Computed values

Q: What does r2SCAN+rVV10 give for non-polar orthorhombic (Pbcn) HfO2 with Nd on 6.25% of the cation sites and compensating vacancies on 1.56% of the O sites (clamped to the polar phase's (111) plane at +2% biaxial strain, in its own lowest orientation, one quasi-random Hf30Nd2O63 cell)?
A: The effective coordination number of Nd is 6.4, the mean bond length of Nd is 2.365 Å, the effective coordination number of Hf is 5.8, the mean bond length of Hf is 2.095 Å, the effective coordination number of O is 2.9 and the mean bond length of O is 2.104 Å.